DFT results

Within LAK on r2SCAN geometries, an O atom (bonded to 1 Ga and 3 Zn; 3.86 Å from the defect) at interstitial H (charge +1; as a hydroxyl; nearest metals Zn at 2.4 Å, Zn at 2.4 Å, Zn at 2.6 Å, Zn at 2.8 Å and Zn at 2.8 Å) in amorphous Ga-Zn oxide (Ga:Zn = 1:5) (remark: such values missed their lab check; a learned potential made the glass; includes a lasting rearrangement of the glass) is found to have a quadrupole coupling C_Q of ¹⁷O of 2.49 MHz.
Slip by 1/2[1-10] on (111) in ZnSe (F-43m) (in the shuffle set, under 3% compressive strain along the plane's normal, counting the work against that constant stress) was studied in HSE06 on r2SCAN geometries (remark: not checked against measurements), where its unstable stacking fault energy (also relaxed sideways) equals 696 mJ/m².